Simulation summary

Task: estimate the r2SCAN+rVV10 result for polar orthorhombic HfO₂ (space group 29) with a cation-site Ce fraction of 12.5% (ε_xx = ε_yy = -2% referred to the polar phase's (001) plane, this phase's own lowest-energy orientation, one SQS realization, Hf₂₈Ce₄O₆₄).
Answer: effective coordination number of Ce 6.7, mean bond length around Ce 2.264 Å, effective coordination number of Hf 6.7, mean bond length around Hf 2.132 Å, effective coordination number of O 3.4 and mean bond length around O 2.143 Å